DFT results

the reaction HCOOH* → CHOH* + O* on Rh(211) precovered with 1.7 (Cp) per nm², 1.78 nm² cell
functional: r2SCAN+rVV10//rev-vdW-DF2
remark: not checked against measurements; the search may have missed a lower arrangement of the layer; the slab's lower magnetic state isn't used
energy of reaction with all species adsorbed separately: -0.29 eV

SiH2OC(CF3)(CHC(CF3)(O))(ads) → SiHOC(CF3)(CHC(CF3)(O))(ads) + H(ads) on Ir(100)
functional: optB88-vdW//rev-vdW-DF2
remark: not checked against measurements
energy of reaction with all species adsorbed separately: -1.12 eV

CH3C(CH)CH* → CH3C(C)CH* + H* on Al/Cu-terminated θ-CuAl2(101)
functional: RPBE//rev-vdW-DF2
remark: not checked against measurements; the surface itself rearranges
energy of reaction with all species adsorbed separately: 0.41 eV

the reaction HfF4* → HfF3* + F* on Hf/N-terminated HfN(100)
functional: rev-vdW-DF2
remark: this method puts whole depositions too far uphill
energy of reaction with all species adsorbed separately: 0.37 eV

reaction Al(C2H5)3F* + RuF4* → Al(C2H5)2F* + Ru(C2H5)F4* on the Al/Ru-terminated RuAl(110) surface
functional: optB88-vdW//rev-vdW-DF2
remark: this method puts whole depositions too far uphill; a bond is so stretched that an adsorbate may be little more than its pieces
energy of reaction with all species adsorbed separately: -0.31 eV

O transfer from adsorbed CH3O to the Mo/Si-terminated tetragonal MoSi2(110) surface to give CH3* and O*
functional: optB88-vdW//rev-vdW-DF2
remark: not checked against measurements
energy of reaction with all species adsorbed separately: -0.78 eV

CH3CH(CH3)CH3(ads) → CH3CH(CH2)CH3(ads) + H(ads) on Al-terminated D023-ZrAl3(110)
functional: RPBE//rev-vdW-DF2
remark: not checked against measurements
energy of reaction with all species adsorbed separately: 0.38 eV

CH3OH* → CH3O* + H* on Ru(10-15) precovered with 8.9 CO/nm², slab area 1.35 × 10⁻¹⁴ cm² per cell
functional: optB88-vdW//rev-vdW-DF2
remark: not checked against measurements; the layer rearranges into a higher form than its reference, and a lower one may exist; the search may have missed a lower arrangement of the layer
energy of reaction with all species adsorbed separately: -0.38 eV

elementary step CH3CHCH* + * → CH2CHCH* + H* on Ni2Al3(10-11) with Al termination
functional: optB88-vdW//rev-vdW-DF2
remark: not checked against measurements
energy of reaction with all species adsorbed separately: -0.37 eV

reaction Mo(cyclo[C(CH2)CHCHCHCHCH])(PhMe)* → Mo(PhMe)* + cyclo[C(CH2)CHCHCHCHCH]* on Mo(110) precovered with 9.1 O per nm², slab area 1.75 × 10⁻¹⁴ cm² per cell
functional: RPBE//rev-vdW-DF2
remark: this method puts whole depositions too far uphill
energy of reaction with all species adsorbed separately: -1.00 eV

Pt(CH2CHCH2)* → Pt(CH2CCH2)* + H* on Pt(111)
functional: optB88-vdW//rev-vdW-DF2
remark: this method puts whole depositions too far uphill
energy of reaction with all species adsorbed separately: 0.39 eV